Computed values

Q: What does HSE06 (relaxed in HSE06) + transition-state theory with r2SCAN prefactors give for H_i in amorphous InGaZnO4 generated with a cooling rate of 270 K/ps (structure 2, 168 atoms per cell) (remark: a learned potential made the glass; the activation energy is too high, to judge by measurements)?
A: The base-10 logarithm of the defect diffusivity in cm²/s at 100 °C in the +1 charge state is -22.1, the base-10 logarithm of the defect diffusivity in cm²/s at 200 °C in the +1 charge state is -17.7, the base-10 logarithm of the defect diffusivity in cm²/s at 300 °C in the +1 charge state is -14.8 and the base-10 logarithm of the defect diffusivity in cm²/s at 400 °C in the +1 charge state is -12.7.

Task: estimate the HISS + transition-state theory with r2SCAN prefactors result for oxygen vacancy in amorphous indium–gallium–zinc oxide (In:Ga:Zn atomic ratio 3:2:1) (structure 6, 174 atoms per cell) (remark: a learned potential made the glass; not checked against measurements; the highest saddle's energy is only estimated).
Answer: log10 defect diffusivity (cm²/s), 100 °C, EF at conduction band minimum, trapping at q = 0 -21.6, log10 defect diffusivity (cm²/s), 200 °C, EF at conduction band minimum, trapping at q = 0 -17.1, log10 defect diffusivity (cm²/s), 300 °C, EF at conduction band minimum, trapping at q = 0 -14.1 and log10 defect diffusivity (cm²/s), 400 °C, EF at conduction band minimum, trapping at q = 0 -12.0